gaseous Sc(NH2)2, name: diamidoscandium by binary-encounter-Bethe (BEB) theory on G0W0 levels//ωB97X-D3(BJ) (remark: not checked against measurements) -> total ionization cross section at an incident electron energy of 8 eV 0.595 Å², total ionization cross section at an incident electron energy of 10 eV 1.25 Å², total ionization cross section at an incident electron energy of 12 eV 2.16 Å², total ionization cross section at an incident electron energy of 15 eV 3.64 Å², total ionization cross section at an incident electron energy of 20 eV 5.85 Å², total ionization cross section at an incident electron energy of 30 eV 8.52 Å²
(Ca, Ta)-codoped t-ZrO2 (P42/nmc) with dopants on 6.25% and 12.5% of cation sites, respectively, zero external stress, random alloy modelled by one Zr26Ta4Ca2O64 SQS by DFT-LDA (remark: the same calculation in r2SCAN+rVV10 missed its lab check; the cell is held, and may deform if free; linear only in small fields; functionals disagree widely) -> mean strain-clamped static permittivity, electronic plus ionic 42.2, smallest principal value of εr^S (static) 24.3, median principal value of the static relative permittivity tensor, constant strain 47.0, largest principal static dielectric constant at fixed strain 55.4
SiH3N(CH3)2 adsorbed on Ni/Si-terminated NiSi(111) precovered with 1.3 iPr-amd per nm², 1.54 nm² cell, iPr-amd: N,N'-diisopropylacetamidinate by rev-vdW-DF2 (remark: this method missed its lab check on clean surfaces; an adsorbed state may be short-lived; it may split as it lands; the clean surface's cell may differ in width) -> ΔE_ads relative to the clean surface (positive = weaker adsorption) 0.60 eV
a-In–Ga–Zn–O with cation ratio In:Ga:Zn = 1:4:1, O atom (neighbours Ga at 1.83 Å (which has 4 O), Ga at 1.97 Å (5 O), In at 2.16 Å (5 O); 3.82 Å from the defect) at an O vacancy (charge 0; the missing O was bonded to 1 Ga and 2 Zn; nearest metals Zn at 1.5 Å, Ga at 1.7 Å, Zn at 1.9 Å, Ga at 3.2 Å and In at 3.6 Å) by LAK on r2SCAN geometries (remark: such values missed their lab check; a learned potential made the glass; includes a lasting rearrangement of the glass) -> NQCC C_Q for ¹⁷O 4.14 MHz, EFG asymmetry parameter η 0.41
aqueous oxidation of the Si-Si bond of SiF3-SiH2BH3⁻ (a cluster model of boron-doped silicon) by HO2⁻, multistep oxidation in 1 M etchant with 3 extra explicit solvent waters by r2SCAN-D4/SMD//B3LYP-D4 (remark: this method missed its lab check; continuum solvation is poor at so high a charge) -> ΔG of the reactant complex vs. separated reactants (25 °C) 21.5 kJ mol⁻¹, Gibbs free energy of the intermediate (adduct) relative to the separated reactants at 25 °C -22.1 kJ mol⁻¹, ΔG(25 °C) for separated reactants → TS2 (Si–Si and O–O cleavage with Si–O formation and H transfer) -21.2 kJ mol⁻¹, G(product complex) − G(separated reactants) at 25 °C -563.3 kJ mol⁻¹
(OH + H)/Ge(100)-(2×1) (one pair per dimer, all OH on one side of the row), surface Ge atom (bonded to O and 2 Ge, and to C of the adsorbate; 1.5 Å below the adsorbate-free surface's top heavy atom) beside reacted C2H4 (inserted into a surface Ge-Ge bond), areal coverage of 0.78 per square nanometer by r2SCAN ΔSCF on r2SCAN+rVV10 geometries (remark: a 3p hole stands in for the 3d one; other products may be lower) -> Ge 3d5/2 BE (vs. E_vac of the adsorbate-free surface, one-point calibration to experiment) 34.49 eV, Ge 3d5/2 binding energy shift relative to the substrate peak 0.65 eV, Ge 3d5/2 core-level shift excluding final-state screening, relative to the same line of the substrate 0.19 eV, relaxation contribution to the Ge 3d5/2 chemical shift with respect to the substrate peak 0.46 eV
SiClCH3* → CH3* + SiCl* on Co/Si-terminated CoSi2(110) by RPBE//rev-vdW-DF2 (remark: not checked against measurements) -> ΔrE for separately adsorbed species -0.22 eV
pyridine adsorbed on bare tetragonal SrTiO3(001), SrO-ended, undissociated, 0.83 molecules/nm² by rev-vdW-DF2//r2SCAN+rVV10 (remark: the real surface's reconstruction is left out) -> adsorption energy (negative if bound) -0.64 eV
CH3* on Si-terminated tetragonal WSi2(112) with O* preadsorbed at 12.9 nm⁻², A = 1.24 nm² by rev-vdW-DF2 (remark: the surface itself rearranges; may include a further rebuilding of the surface) -> shortest C-Si distance (adsorbate C, surface Si) 1.87 angstrom, C-H bond length of the adsorbed species 1.10 angstrom
NNb2 [P-31m], Be in solid solution, Δμi ≤ 0 and vacancy E_f ≥ 0 as the only bounds on the rich limits, no limits from other compounds by optB86b-vdW on r2SCAN geometries (remark: not checked against measurements) -> equilibrium activation energy for diffusion by the interstitial mechanism, relative to its most stable site (Nb-rich limit) 2.92 eV, equilibrium activation energy for diffusion by the interstitial mechanism, relative to its most stable site (N-rich limit) 3.14 eV
zincite (OZn), substitutional B on the O site (BO), q = +3, B relaxed off-site to a vacancy–interstitial-like geometry, no electron–phonon scattering, defect density 1e20 cm⁻³, isotropic average by HSE06 (partly with r2SCAN force constants) + T-matrix and Boltzmann transport (remark: the same calculation in r2SCAN missed its lab check on dopants that give free carriers; the defect's scattering is probably a little low; from a small supercell, whose images affect the defect strongly; the force constants are rough) -> relative lowering of the 300 K lattice thermal conductivity 63 %, defect contribution to the thermal resistivity at 300 K 31 m K/kW
amorphous In-Ga mixed oxide with a molar In-to-Ga ratio of 1:5, Ga atom (bonded to 4 O; 3.03 Å from the defect) at interstitial H (charge -1; as H on metal; nearest metals Ga at 1.5 Å, Ga at 3.0 Å, Ga at 3.0 Å, Ga at 3.2 Å and Ga at 3.3 Å) by r²SCAN (remark: such values missed their lab check; a learned potential made the glass; usually not the lowest form at this charge) -> ⁷¹Ga C_Q -22.9 MHz, EFG asymmetry parameter η 0.79
the reaction Ru(acac)2(CO)2* → Ru(acac)2(CO)* + CO* on Al-terminated RuAl(100) precovered with 11.2 H per nm², 1.61 nm² cell, acac: acetylacetonate by rev-vdW-DF2 (remark: this method missed its lab check on clean surfaces' barriers) -> activation energy from the adsorbed reactant 1.05 eV
clean NiAl(110), ordered monolayer of the thiol C11H24S (R-SH → RS* + ½ H2, R = undecyl), 4.33 molecules/nm², 1 per cell by rev-vdW-DF2 (remark: this kind of calculation missed its lab check; such changes were mostly too negative) -> work function shift relative to the uncoated surface -1.23 eV
Al8As7Sb [F-43m], substitutional Sn on the As site (SnAs), ordered alloy, 24g site, 4 Al nearest neighbours at a mean 2.47 Å, under the growth conditions most favourable to the defect, Δμ_Sn = 0 eV, Δμ_As = -1.25 eV by r2SCAN with HSE06 band edges (remark: not checked against measurements) -> formation energy E_f of the defect with charge 0 for a Fermi level at the top of the valence band 1.30 eV, formation energy E_f of the defect with charge -1 for a Fermi level at the top of the valence band 2.15 eV, defect formation enthalpy with the Fermi energy at midgap 1.30 eV
the gas-phase protolysis WOF4 + HBr → WOBrF3 + HF by transition-state theory with Eckart tunneling on ωB97M-V//ωB97X-D3(BJ) (remark: this method missed its lab check on rates) -> log10(k∞/cm³ molecule⁻¹ s⁻¹) at 100 °C -20.3, log10(k∞/cm³ molecule⁻¹ s⁻¹) at 200 °C -18.8, log10(k∞/cm³ molecule⁻¹ s⁻¹) at 300 °C -17.8, log10(k∞/cm³ molecule⁻¹ s⁻¹) at 400 °C -17.0